Calculated properties

At the ωB97M-V//ωB97X-D3(BJ) level, the reactant complex of the gas-phase abstraction Ir(EtCp)(chd) + CH3 → Ir(cyclo[CH2CHCHCHCHCH])(EtCp) + CH4 (doublet; chd: 1,3-cyclohexadiene) (remark: not checked against measurements) shows an enthalpy at 298 K relative to the separated reactants of -2.1 kJ/mol.
According to ωB97M-V//ωB97X-D3(BJ), the product complex of the gas-phase protolysis Cu(acac)2 + HCl → Cu(acac)Cl + Hacac (doublet; Hacac: acetylacetone (enol), acac: acetylacetonate) (remark: not checked against measurements) has an enthalpy at 298 K relative to the separated reactants of -36.3 kJ/mol.
According to PW6B95-D3(BJ)//ωB97X-D3(BJ), the reactant complex of the gas-phase reaction HfI4 + SiH(NH2)3 → HfHI3 + SiI(NH2)3 (singlet; second reactant: a molecular model of a hydride on nitride; surface modeled: silicon nitride) (remark: not checked against measurements) has an enthalpy at 298 K relative to the separated reactants of -98.5 kJ/mol.
According to PBE0-D3(BJ)//ωB97X-D3(BJ), the product complex of the gas-phase reaction Si(OCH3)3(CH2CH2CH3) + Si(O)(OSiH3)3 → Si(OCH2)(OCH3)2(CH2CH2CH3) + Si(OH)(OSiH3)3 (doublet; second reactant: a molecular model of a non-bridging oxygen, which is an Si-O radical; surface modeled: silica) (remark: not checked against measurements) has an enthalpy at 298 K relative to the separated reactants of -149.5 kJ/mol.
At the ωB97M-V//ωB97X-D3(BJ) level, the reactant complex of the gas-phase reaction Hf(CH3O)3Cp + Si(NH2)4 → Hf(NHSi(NH2)3)(CH3O)2Cp + CH3OH (singlet; second reactant: a molecular model of an amino group; surface modeled: silicon nitride) (remark: not checked against measurements) shows an enthalpy at 298 K relative to the separated reactants of -59.2 kJ/mol.
At the PW6B95-D3(BJ)//ωB97X-D3(BJ) level, the reactant complex of the gas-phase protolysis Rh(Me-amd)(CO)2 + HCl → RhCl(CO)2 + HMe-amd (singlet; HMe-amd: N,N'-dimethylacetamidine, Me-amd: N,N'-dimethylacetamidinate) (remark: not checked against measurements) shows an enthalpy at 298 K relative to the separated reactants of -28.0 kJ/mol.
According to ωB97M-V//ωB97X-D3(BJ), the Al(CH3)3···cyclo[OSiH2OSiH2] reactant complex leading to Al(OSiH2OSiH2CH3)(CH3)2 in the gas phase (singlet; second reactant: a molecular model of a siloxane ring of two Si; surface modeled: silica) (remark: not checked against measurements) has an enthalpy at 298 K relative to the separated reactants of -79.5 kJ/mol.
At the PBE0-D3(BJ)//ωB97X-D3(BJ) level, the reactant complex of the gas-phase abstraction MoO2Br2 + CH3 → MoO2Br + CH3Br (doublet) (remark: not checked against measurements) shows an enthalpy at 298 K relative to the separated reactants of -8.2 kJ/mol.
At the ωB97M-V//ωB97X-D3(BJ) level, an intermediate of the gas-phase oxygen transfer Co(CO)3 + N2O → CoO(CO)3 + N2 (doublet, with both the old and the new bonds) (remark: not checked against measurements; spin-contaminated) shows an enthalpy at 298 K relative to the separated reactants of 24.1 kJ/mol.
At the PW6B95-D3(BJ)//ωB97X-D3(BJ) level, the product complex of the gas-phase ligand exchange Hf(N(CH3)2)4 + AlH3 → HfH(N(CH3)2)3 + AlH2(N(CH3)2) (singlet state) (remark: not checked against measurements) shows an enthalpy at 298 K relative to the separated reactants of -175.3 kJ/mol.
According to r2SCAN-D4//ωB97X-D3(BJ), the post-reactive complex in the gas-phase abstraction reaction of SiHCl3 with NH2 to give SiCl3 and NH3 (doublet state) (remark: not checked against measurements) has an enthalpy at 298 K relative to the separated reactants of -101.2 kJ/mol.
According to PW6B95-D3(BJ)//ωB97X-D3(BJ), the reactant complex (RC) for WCl5 + Si(OH)(OSiH3)3 → W(OH)Cl4 + SiCl(OSiH3)3 in the gas phase (doublet; second reactant: a molecular model of a lone silanol; surface modeled: silica) (remark: not checked against measurements; strong spin-orbit coupling is left out) has an enthalpy at 298 K relative to the separated reactants of -92.3 kJ/mol.
According to r2SCAN-D4//ωB97X-D3(BJ), a ligand-exchange intermediate for InF3(g) + AlCl3(g) → InClF2(g) + AlCl2F(g) (S = 0, new bonds formed and old bonds not yet broken) (remark: not checked against measurements) has an enthalpy at 298 K relative to the separated reactants of -211.9 kJ/mol.
At the ωB97M-V//ωB97X-D3(BJ) level, the product complex of the gas-phase ligand exchange ScCl3 + SiH2I2 → ScCl2I + SiH2ClI (singlet) (remark: not checked against measurements) shows an enthalpy at 298 K relative to the separated reactants of -69.9 kJ/mol.
According to PBE0-D3(BJ)//ωB97X-D3(BJ), the pre-reaction complex of the gas-phase addition MoO2F2 + N2H4 → MoO(NH2NH)(OH)F2 (singlet state) (remark: not checked against measurements) has an enthalpy at 298 K relative to the separated reactants of -96.8 kJ/mol.
According to PBE0-D3(BJ)//ωB97X-D3(BJ), the post-reactive complex for GaF3 + Al(CH3)3 → Ga(CH3)F2 + Al(CH3)2F (ligand exchange, gas phase) (singlet state) (remark: not checked against measurements) has an enthalpy at 298 K relative to the separated reactants of -314.1 kJ/mol.
According to ωB97M-V//ωB97X-D3(BJ), an intermediate of the gas-phase ligand exchange MoF6 + Al(N(CH3)2)3 → Mo(N(CH3)2)F5 + Al(N(CH3)2)2F (singlet, with both the old and the new bonds) (remark: not checked against measurements) has an enthalpy at 298 K relative to the separated reactants of -146.8 kJ/mol.
At the r2SCAN-D4//ωB97X-D3(BJ) level, the product complex of the gas-phase reaction Ti(N(CH3)2)4 + Si(OH)(NH2)3 → Ti(OSi(NH2)3)(N(CH3)2)3 + HN(CH3)2 (singlet; second reactant: a molecular model of a silanol on nitride; surface modeled: silicon nitride) (remark: not checked against measurements) shows an enthalpy at 298 K relative to the separated reactants of -121.1 kJ/mol.
According to PW6B95-D3(BJ)//ωB97X-D3(BJ), the reactant complex of the gas-phase reaction Si(CH3)3(OCH3) + Si(OH)(OSiH3)3 → Si(CH3)3(OSi(OSiH3)3) + CH3OH (singlet; second reactant: a molecular model of a lone silanol; surface modeled: silica) (remark: not checked against measurements) has an enthalpy at 298 K relative to the separated reactants of -43.7 kJ/mol.
At the PW6B95-D3(BJ)//ωB97X-D3(BJ) level, an intermediate of the gas-phase addition MoO2F2 + HCHO → Mo(HCOO)(OH)F2 (singlet, whose only reacting bonds are the old H-C and the new C-O) (remark: not checked against measurements) shows an enthalpy at 298 K relative to the separated reactants of -13.9 kJ/mol.
At the PBE0-D3(BJ)//ωB97X-D3(BJ) level, the reactant complex of the gas-phase reaction MoH2Cp2 + SiH3OSiOSiH3 → MoH(SiH(OSiH3)2)Cp2 (singlet; second reactant: a molecular model of a twofold Si, which is a silylene; surface modeled: silica) (remark: not checked against measurements) shows an enthalpy at 298 K relative to the separated reactants of -50.7 kJ/mol.
According to ωB97M-V//ωB97X-D3(BJ), the product complex of the gas-phase reaction Si(CH3)3(NHSi(CH3)3) + Si(NH2)(OSiH3)3 → Si(CH3)3(NHSi(OSiH3)3) + Si(CH3)3(NH2) (singlet; second reactant: a molecular model of an amino group on oxide; surface modeled: silicon oxynitride) (remark: not checked against measurements) has an enthalpy at 298 K relative to the separated reactants of -39.7 kJ/mol.
According to PW6B95-D3(BJ)//ωB97X-D3(BJ), the product complex (PC) for CoCl2 + HI → CoClI + HCl (protolysis, gas phase) (spin quartet) (remark: not checked against measurements) has an enthalpy at 298 K relative to the separated reactants of -50.0 kJ/mol.
At the PW6B95-D3(BJ)//ωB97X-D3(BJ) level, the reactant complex for gas-phase oxidative addition of H2O to CuCl to give CuH(OH)Cl (singlet state) (remark: not checked against measurements) shows an enthalpy at 298 K relative to the separated reactants of -102.8 kJ/mol.